Computed values

| compound | case | theory | remark | ²H QCC (C_Q) [MHz] | electric field gradient asymmetry parameter |
|---|---|---|---|---|---|
| InGaZnO4 with an amorphous structure | H atom (of a hydroxyl; nearest O at 0.980 and 1.90 Å; its O has Ga at 1.89 Å (which has 4 O), Zn at 2.14 Å (4 O), Zn at 2.43 Å (4 O)) at interstitial H (charge -1; as a hydroxyl; nearest metals Ga at 2.3 Å, Ga at 2.4 Å, Ga at 2.7 Å, Zn at 2.7 Å and Zn at 2.7 Å) | r2SCAN meta-GGA | such values missed their lab check, which had only other elements; a learned potential made the glass; the structure isn't a minimum in HSE06; it may ionize in a larger cell; metals trap two of the electrons, and in HSE06 such forms are almost never as stable as charge +1; includes a lasting rearrangement of the glass | 0.251 | 0.08 |